Computed values

rhombohedral Sc8Ge3PTe4 (R-3m, No. 166); r2SCAN; energy of formation: -1.29 eV per atom
orthorhombic In2Bi (Cmcm, No. 63); r²SCAN+rVV10; energy of formation: 0.00 eV per atom